Computed values

With LDA on rescaled PBEsol geometries, we obtain for the densely packed step exposing a triangular microfacet (step B) on the (111) facet of NiSi₂ (Fm-3m fluorite type, unreconstructed surface, step height of one layer) (remark: not checked against measurements; not converged with the slab's thickness or the k-mesh; not resolved from the numerical error) a step-step repulsion strength A (energy per length A/w² at step spacing w) of 252 meV Å.
With r2SCAN+rVV10 on rescaled PBEsol geometries, we obtain for the ledge along [1-10] on the (110)-oriented surface of W in Im-3m (no reconstruction, monolayer-high) (remark: not checked against measurements; not resolved from the numerical error) a step-step repulsion strength A (energy per length A/w² at step spacing w) of -202 meV Å.